crystal & symmetry & case & measured & functional & remark & result \\
\hline
Hf$_3$ZrO$_8$ & No. 1 & +0.75% isotropic strain within the (001) plane & - & HSE06@PBE & - & theoretical minimum direct energy gap 6.339 eV \\
Al & I4/mmm & - & - & TPSS & - & density of states at the Fermi energy 0.453 states/eV per atom; avg. Fermi velocity v$_F$ 14.79 10⁵ m/s \\
GeSn3S7Te & R3m & - & - & PBE & - & density ρ 4.351 g/cm³; mean NN distance 2.547 Å; unit-cell parameter a 7.686 Å; unit cell dimension c 17.47 Å; average distance from the Ge site to its 6 nearest neighbors 2.465 Å \\
CsScSeTe & No. 25 & - & - & SevenNet-l3i5 (machine-learned potential) & - & heat of formation -1.26 eV per atom \\
LiSbO$_2$ & No. 99 & -1.6% axial strain in the [110] direction & - & rSCAN & - & theoretical minimum direct energy gap 2.062 eV \\
ScAlB$_2$N$_4$ & No. 156 & - & - & HSEsol & - & theoretical minimum direct energy gap 3.056 eV \\
Ge$_2$Sc$_2$Te$_5$ & No. 164 & -1% isotropic strain within the (0001) plane & - & HSE06 & - & theoretical minimum direct energy gap 1.064 eV \\
Ni$_2$GeSi & No. 25 & - & - & PET-OMat-S (machine-learned potential) & - & heat of formation -0.30 eV per atom \\
Ni$_8$Ge$_3$Si$_5$ & No. 6 & -2.25% isotropic strain within the (001) plane & - & PBEsol & doubtful & strain energy per atom 12.32 meV atom⁻¹ \\
SnO$_2$ & No. 180 & - & SnO2 (P42/mnm): band gap 3.6 eV (n-type) & PBE & - & theoretical band gap 1.84 eV \\
RuCo$_3$Si$_8$ & No. 12 & - & - & rSCAN & - & density of electronic states g(E) within roughly 0.4 eV on either side of the Fermi level 0.383 states/eV per atom \\
Mg3PAs & Cmme & - & - & PET-MAD-S 1.6 (machine-learned potential) & - & V/N 22.4 A^3/atom \\
Pb$_2$ZrHfO$_6$ & No. 99 & - & - & r²SCAN & doubtful: it includes the strain energy of another functional's geometry & heat of formation -2.80 eV per atom \\
YGa2BN4 & Pm & - & - & PBE & - & hole effective mass m$_h$* harmonically averaged over directions 1.271 mₑ \\
MnFeCo3Pd3 & P4mm & - & - & PET-OMat-S (machine-learned potential) & - & Voigt–Reuss–Hill shear modulus 57.03 GPa; Hill-averaged Young's modulus 152.3 GPa; second-order elastic constant C$_{11}$ 198.4 GPa; second-order elastic constant C$_{12}$ 109.5 GPa; second-order elastic constant C$_{13}$ 146.2 GPa; second-order elastic constant C$_{33}$ 198.2 GPa \\
ThCr2Si2-type LaCo$_2$P$_2$ & No. 139 & - & band gap 0 eV (a metal, no gap) & WC & - & theoretical band gap 0.00 eV \\
Hf$_5$ZrN$_6$ & No. 10 & - & - & PBEsol & - & unit-cell parameter a 5.512 Å; b-axis lattice constant 3.184 Å; unit cell dimension c 7.795 Å; density ρ 12.96 g/cm³; mean NN distance 2.235 Å; conventional-cell β 90.05 degrees \\
TiSi & No. 65 & - & - & PBE+rVV10L & - & density of electronic states g(E) within roughly 0.2 eV on either side of the Fermi level 0.591 states/eV per atom \\
anti-Ruddlesden-Popper Ca$_4$Sb$_2$O & - & -3% isotropic strain within the (001) plane & - & PBE0@PBE & - & theoretical minimum direct energy gap 2.571 eV \\
Sc$_2$GaAlO$_6$ & No. 187 & at 8 gigapascals & - & LDA & - & V/N 10.0 A^3/atom \\
La2ScAlO6 & P4/mmm & - & - & LDA & - & incompressibility 201 GPa \\
rutile VO$_2$ & - & -0.5% isotropic strain within the (001) plane & - & PET-OMAD-S (machine-learned potential) & - & strain energy per atom 0.678 meV atom⁻¹; mean in-plane stress σ$_∥$ (positive = tensile) -2.331 GPa \\
hcp Ru & - & - & Debye temperature 580 K (A3) & optB86b-vdW & - & elastic-constant Debye temperature T$_D$ 566.6 K \\
Ag$_2$AuSn & No. 59 & - & - & PET-OMat-S (machine-learned potential) & - & incompressibility 77 GPa \\